DFT results

RuNi(101) slab in P4/mmm, 6.4 Å film by GGA-PBEsol -> electronic density of states near the Fermi level (within about 0.2 eV) 1.567 states/eV per atom
PtAuIn4(11-20) slab in R-3m, 7.0 Å film by r²SCAN (remark: doubtful) -> electronic density of states near the Fermi level (within about 0.2 eV) 0.439 states/eV per atom
La2Rh2Cd in P4/mbm, (100) surface, 11.4 Å film by GGA-PBEsol -> electronic density of states near the Fermi level (within about 0.2 eV) 0.592 states/eV per atom
VNiSi(110) slab in F-43m, 9.6 Å film by GGA-PBEsol (remark: doubtful) -> electronic density of states near the Fermi level (within about 0.2 eV) 0.755 states/eV per atom
PdNiSi2(100) slab in Pmn21, 8.5 Å film by GGA-PBE -> electronic density of states near the Fermi level (within about 0.2 eV) 0.398 states/eV per atom
TaSe2 in P63/mmc, sheet, 3 layers by LDA -> electronic density of states near the Fermi level (within about 0.2 eV) 0.801 states/eV per atom
Ga2CO(11-20) slab in P3m1, 9.9 Å film by PBE+D3 (remark: doubtful) -> electronic density of states near the Fermi level (within about 0.2 eV) 0.076 states/eV per atom
Pd3B in Pnma, (001) surface, 12.1 Å film by r²SCAN+rVV10 -> electronic density of states near the Fermi level (within about 0.2 eV) 0.365 states/eV per atom
body-centered cubic Nb(311) slab, 5.5 Å film by GGA-PBEsol -> electronic density of states near the Fermi level (within about 0.2 eV) 1.455 states/eV per atom
NiAs-type MnSb(10-10) slab in P63/mmc, 10.6 Å film by GGA-PBE -> electronic density of states near the Fermi level (within about 0.2 eV) 0.555 states/eV per atom, spin polarization near EF 6.40 %, highest spin moment of any atom 3.424 μ_B
IrPt(010) slab in Pmmn, 9.6 Å film by GGA-PBEsol -> electronic density of states near the Fermi level (within about 0.2 eV) 1.524 states/eV per atom
CoNiGeSi(110) slab in Pmm2, 9.0 Å film by GGA-PBE -> electronic density of states near the Fermi level (within about 0.2 eV) 0.639 states/eV per atom
MoP in P-6m2, (11-20) surface, 9.6 Å film by GGA-PBEsol -> electronic density of states near the Fermi level (within about 0.2 eV) 0.896 states/eV per atom
La3Sn7 in Cmmm by LDA -> electronic density of states near the Fermi level (within about 0.2 eV) 0.519 states/eV per atom
dhcp Al(0001) slab in P63/mmc, 16.6 Å film by LDA -> electronic density of states near the Fermi level (within about 0.2 eV) 0.429 states/eV per atom
NbSnS2Se2 in Cm, freestanding sheet, 2 layers by r²SCAN+rVV10 -> electronic density of states near the Fermi level (within about 0.2 eV) 0.409 states/eV per atom